With r2SCAN, we obtain for the (01-12) surface of ZnSnF6 (space group R-3) (ending in half a plane of F over 2 F and ZnSn, from the bulk band edges) an electron affinity of 5.91 eV.
Calculations on the complex formed by sodium on the copper site and a hydrogen interstitial defect in cuprite (Cu2O) with HSE06 (remark: Na_Cu–H_i(-1) is lower with its parts further apart) yield a magnetic moment (q = -1) of 0 Bohr magnetons.
Calculations on a dilute Si solute in SrSn3 (space group R-3m) with r2SCAN (remark: it replaces Sn; with a chemical potential of 0.0 eV for the replaced atom) yield an impurity solution energy relative to its pure element of 0.72 eV.
Calculations on the (100) surface of MgTiIrAl (space group F-43m) (ending in half a plane of TiAl over MgIr, from the bulk band edges) with r2SCAN yield an ionization energy of 3.89 eV.